Simulation summary

When diffusion of interstitial Cl in Nb<sub>4</sub>N<sub>3</sub> (space group I4/mmm, no. 139) (on the way Cl takes a site of N and pushes that atom out, at the highest saddle for diffusion in three dimensions, Cl next to 4 Nb and 2 N, host Nb/N displaced off the lattice sites) is calculated with r2SCAN (remark: rough, from a coarse k-mesh), the relaxation volume is 20.6 Å3.
We ran DD-r2SCAN on the Sn<sub>Si</sub>-S<sub>Si</sub> associate in c-Si (most stable configuration of each charge state) and found that its relaxation volume ΔV<sub>rel</sub> of the 0 charge state is 9.7 Å3, its strain derivative of the formation energy in charge state 0 under tensile biaxial strain in the (001) plane is -76 meV/%, its minimum ∂E<sub>form</sub>/∂ε over orientations, uniaxial tension along [110] with lateral relaxation, charge state 0 is -50 meV/% and its dE_f/dε for uniaxial stress ∥ [110] (ε > 0 in tension, q = 0, max. over orientations) is -21 meV/%.
We ran HSE06 on the Zr<sub>Al</sub>-Ge<sub>Al</sub> associate in wurtzite AlN (most stable configuration of each charge state) (remark: the pair may not be bound; not checked against measurements) and found that its defect relaxation volume in charge state +2 at E<sub>F</sub> = E<sub>VBM</sub> is 9.4 Å3, its trace of the relaxation volume tensor for q = +2, E<sub>F</sub> at the CBM is 23.4 Å3, its rate of change of the formation energy with equibiaxial tensile strain in (001), charge +2, Fermi level at the top of the valence band is -41 meV/%, its rate of change of the formation energy with uniaxial-stress tensile strain along [100], q = +2, Fermi energy at the valence band edge, lowest value over orientations is -25 meV/% and its formation energy change per unit tensile strain under [100] uniaxial stress, highest value over orientations, q = +2, E<sub>F</sub> at the valence band maximum is -8 meV/%.
When F on O's site next to a vacancy of O in hexagonal La2O3 (space group P-3m1) (in its lowest form at each charge) is calculated with HSE06 (remark: the spin is unsure; not checked against measurements), the defect relaxation volume in charge state -2 at E<sub>F</sub> = E<sub>VBM</sub> is 10.2 Å3 and the trace of the relaxation volume tensor for q = -2, E<sub>F</sub> at the CBM is 8.6 Å3.
When F on O's site next to Y on Hf's site in monoclinic HfO2 (space group P21/c) (in its lowest form at each charge) is calculated with r2SCAN (remark: not checked against measurements), the defect relaxation volume in charge state -1 at E<sub>F</sub> = E<sub>VBM</sub> is 9.9 Å3 and the trace of the relaxation volume tensor for q = -1, E<sub>F</sub> at the CBM is 9.0 Å3.
We ran HSE06 on the Si<sub>B</sub>-As<sub>B</sub> associate in cubic BAs (space group F-43m, no. 216) (most stable configuration of each charge state) (remark: not checked against measurements) and found that its defect relaxation volume in charge state -1 at E<sub>F</sub> = E<sub>VBM</sub> is 30.1 Å3, its trace of the relaxation volume tensor for q = -1, E<sub>F</sub> at the CBM is 31.2 Å3, its (dE_f/dε_∥)_min over orientations, (001) biaxial strain, tension positive, q = -1, E<sub>F</sub> = E<sub>VBM</sub> is -452 meV/%, its largest (most positive) strain derivative of the formation energy among defect orientations, (001) biaxial tension, charge state -1, Fermi level at the valence band maximum is -346 meV/%, its rate of change of the formation energy with uniaxial-stress tensile strain along [110], q = -1, Fermi energy at the valence band edge, lowest value over orientations is -223 meV/% and its formation energy change per unit tensile strain under [110] uniaxial stress, highest value over orientations, q = -1, E<sub>F</sub> at the valence band maximum is -159 meV/%.
We ran r2SCAN on the P<sub>Si</sub>-Al<sub>Si</sub> associate in sinoite (Si<sub>2</sub>N<sub>2</sub>O) (most stable configuration of each charge state) (remark: not checked against measurements) and found that its relaxation volume ΔV<sub>rel</sub> of the 0 charge state is 1.7 Å3, its strain derivative of the formation energy in charge state 0 under tensile biaxial strain in the (001) plane is -34 meV/% and its dE_f/dε (uniaxial stress ∥ [100], tensile ε > 0, q = 0) is -22 meV/%.
When O at a vacancy of Pt near Pt on Al's site in PtAl<sub>2</sub> (space group Fm-3m, no. 225) is calculated with r2SCAN, the relaxation volume in a 192-site supercell is -7.1 Å3, the shortest defect–Al distance is 1.81 Å and the net atomic charge of the O defect atom from Bader analysis is -1.80 e.
We ran HSE06 on the H<sub>i</sub>-Y<sub>Ge</sub> associate in α-quartz GeO<sub>2</sub> (most stable configuration of each charge state) (remark: not checked against measurements) and found that its relaxation volume ΔV<sub>rel</sub> of the 0 charge state is 24.5 Å3, its strain derivative of the formation energy in charge state 0 under tensile biaxial strain in the (001) plane is -87 meV/%, its minimum ∂E<sub>form</sub>/∂ε over orientations, uniaxial tension along [100] with lateral relaxation, charge state 0 is -73 meV/% and its dE_f/dε for uniaxial stress ∥ [100] (ε > 0 in tension, q = 0, max. over orientations) is 26 meV/%.
When the N<sub>O</sub>-Al<sub>Zr</sub> associate in monoclinic ZrO<sub>2</sub> (most stable configuration of each charge state) is calculated with HSE06 (remark: not checked against measurements), the defect relaxation volume in charge state +2 at E<sub>F</sub> = E<sub>VBM</sub> is -1.0 Å3, the trace of the relaxation volume tensor for q = +2, E<sub>F</sub> at the CBM is -2.1 Å3, the rate of change of the formation energy with equibiaxial tensile strain in (001), charge +2, Fermi level at the top of the valence band is -42 meV/% and the dE_f/dε (uniaxial stress ∥ [100], tensile ε > 0, q = +2, E<sub>F</sub> = E<sub>VBM</sub>) is -32 meV/%.
When interstitial Pd in rhombohedral LaAlO3 (space group R-3c) (in the lowest form on its migration path) is calculated with PBEsol (remark: rough, as the host's stress is far from linear; depends on the cell's size; not checked against measurements), the defect relaxation volume in charge state +2 at E<sub>F</sub> = E<sub>VBM</sub> is 21.2 Å3 and the trace of the relaxation volume tensor for q = +2, E<sub>F</sub> at the CBM is 18.8 Å3.
When a defect pair of Si-site vanadium and C-site Cl in 4H-SiC (most stable configuration of each charge state) is calculated with HSE06 (remark: not checked against measurements), the defect relaxation volume in charge state +3 at E<sub>F</sub> = E<sub>VBM</sub> is 12.4 Å3, the trace of the relaxation volume tensor for q = +3, E<sub>F</sub> at the CBM is 13.5 Å3, the rate of change of the formation energy with equibiaxial tensile strain in (001), charge +3, Fermi level at the top of the valence band is -541 meV/%, the rate of change of the formation energy with uniaxial-stress tensile strain along [100], q = +3, Fermi energy at the valence band edge, lowest value over orientations is -216 meV/% and the formation energy change per unit tensile strain under [100] uniaxial stress, highest value over orientations, q = +3, E<sub>F</sub> at the valence band maximum is -211 meV/%.
When the point defect Bi<sub>Y</sub> in C-type Y<sub>2</sub>O<sub>3</sub> (most stable configuration of each charge state) is calculated with DD-r2SCAN (remark: not checked against measurements), the defect relaxation volume in charge state +2 at E<sub>F</sub> = E<sub>VBM</sub> is -3.5 Å3, the trace of the relaxation volume tensor for q = +2, E<sub>F</sub> at the CBM is 5.8 Å3, the rate of change of the formation energy with equibiaxial tensile strain in (001), charge +2, Fermi level at the top of the valence band is 34 meV/%, the rate of change of the formation energy with uniaxial-stress tensile strain along [110], q = +2, Fermi energy at the valence band edge, lowest value over orientations is 5 meV/% and the formation energy change per unit tensile strain under [110] uniaxial stress, highest value over orientations, q = +2, E<sub>F</sub> at the valence band maximum is 23 meV/%.
When the Si<sub>Al</sub>-Ga<sub>Al</sub> associate in α-Al<sub>2</sub>O<sub>3</sub> (space group R-3c, no. 167) (most stable configuration of each charge state) is calculated with r2SCAN (remark: not checked against measurements), the defect relaxation volume in charge state -1 at E<sub>F</sub> = E<sub>VBM</sub> is 11.4 Å3, the trace of the relaxation volume tensor for q = -1, E<sub>F</sub> at the CBM is 3.4 Å3, the rate of change of the formation energy with equibiaxial tensile strain in (001), charge -1, Fermi level at the top of the valence band is -440 meV/% and the dE_f/dε (uniaxial stress ∥ [100], tensile ε > 0, q = -1, E<sub>F</sub> = E<sub>VBM</sub>) is -155 meV/%.
We ran HSE06 on As on N's site next to Mg on Ga's site in wurtzite GaN (space group P63mc) (in its lowest form at each charge) (remark: the pair may not be bound; not checked against measurements) and found that its defect relaxation volume in charge state -1 at E<sub>F</sub> = E<sub>VBM</sub> is 19.2 Å3, its trace of the relaxation volume tensor for q = -1, E<sub>F</sub> at the CBM is 13.1 Å3, its rate of change of the formation energy with equibiaxial tensile strain in (001), charge -1, Fermi level at the top of the valence band is -380 meV/% and its dE_f/dε (uniaxial stress ∥ [100], tensile ε > 0, q = -1, E<sub>F</sub> = E<sub>VBM</sub>) is -129 meV/%.
We ran DD-r2SCAN on the Si<sub>Ga</sub>-O<sub>As</sub> associate in zinc-blende GaAs (most stable configuration of each charge state) and found that its relaxation volume ΔV<sub>rel</sub> of the 0 charge state is -21.4 Å3, its (dE_f/dε_∥)_min over orientations, (001) biaxial strain, tension positive, q = 0 is 26 meV/%, its (dE_f/dε_∥)_max over orientations, (001) biaxial strain, tension positive, q = 0 is 293 meV/%, its minimum ∂E<sub>form</sub>/∂ε over orientations, uniaxial tension along [110] with lateral relaxation, charge state 0 is -5 meV/% and its dE_f/dε for uniaxial stress ∥ [110] (ε > 0 in tension, q = 0, max. over orientations) is 162 meV/%.